[DD-RSH-CAM] BeAl3As3I2 (C2221): computed Eg (DD-RSH-CAM) = 2.86 eV
[DD-RSH-CAM] CdAl2Te4 (I-42m): computed Eg (DD-RSH-CAM) = 2.41 eV
[DD-RSH-CAM] ordered BeTe0.75Se0.25 (Pmn21): computed Eg (DD-RSH-CAM) = 3.33 eV
[DD-RSH-CAM] Tl2Cu2SiS4 (Ibam): computed Eg (DD-RSH-CAM) = 2.12 eV
[DD-RSH-CAM] LiBiO3 (C2/m): computed Eg (DD-RSH-CAM) = 3.81 eV; vs lab value: LiBiO3 (Pccn): optical gap 1.63 eV (diffuse reflectance)
[DD-RSH-CAM] Li4TiS4 (I222), against: water: computed Eg (DD-RSH-CAM) = 3.14 eV